Computed values

When Ni3S8 (R-3) is calculated with r2SCAN, the Fermi-level density of states is 0.32 per eV per atom.